Calculated properties

SrMg2H6 (space group P-31m, #162), -0.75% biaxial strain parallel to (11-20) by optPBE-vdW (remark: without LO-TO splitting) => top zone-centre optical mode 1345 cm⁻¹
2H-AuAlO2 by DFT-PBEsol => modulus of rigidity (Hill average) 75.84 GPa, E_Hill 201.1 GPa, second-order elastic constant C11 316.9 GPa, second-order elastic constant C12 100.6 GPa, second-order elastic constant C13 106.6 GPa
Li2KInCl6 (space group R-3) by DFT-r2SCAN => mean atomic volume 26.6 A^3/atom
Mg6ZnO7 (space group I4/mmm), +1.6% biaxial strain in the (110) plane by PET-OMAD-S (machine-learned potential) => E(ε) − E(0) 4.429 meV atom⁻¹, average in-plane stress (tensile positive) 4.525 GPa
Rb4HFBr2 (space group P2/m, #10) by DFT-PBEsol => static dielectric constant 7.3
Sc2AsPS8 (space group P1, #1) by vdW-DF-cx (remark: doubtful: it includes the strain energy of another functional's geometry) => excess enthalpy over a mechanical mixture of P-1 ScPS4 and P-1 ScAsS4 2.661 meV atom⁻¹
MgZnSe2 (space group I-42d, #122) by BEEF-vdW => mean atomic volume 25.6 A^3/atom
Cd2Pb3S2Te3 (space group R3m, #160) by DFT (LDA) (remark: without LO-TO splitting) => top zone-centre optical mode 275 cm⁻¹
Ca4As2HI (space group R-3m, #166) by PBEsol+D3 => lowest Γ-point phonon frequency excluding acoustic modes (imaginary reported as negative) 61.35 cm⁻¹
SrLa2Zn3 (space group P4/mmm, #123) by DFT-PBEsol => formation energy -0.23 eV/atom
Cu2ZnGeSe3Te (space group Cm) by DFT-r2SCAN => mean atomic volume 23.1 A^3/atom
In7P6Sb (space group R3m, #160) by DFT-r2SCAN => formation energy -0.33 eV/atom